First-principles data

We ran DFT-HSE06 on substitutional ruthenium on the aluminum site (RuAl) in aluminium nitride (AlN) (charge -2, spin 3/2, about C3v symmetry, nucleus: Al with 4 N at 1.88 to 1.89 Å, 5.23 Å from the atom with the most spin) and found that its quadrupole coupling constant C_Q(²⁷Al) is -0.28 MHz, its atomic spin population (Voronoi partitioning) is 0.002 electrons, its net s-electron spin within the atom's projector augmented-wave sphere is 0.001 electrons and its integrated p spin density inside the atomic PAW sphere is 0.001 electrons.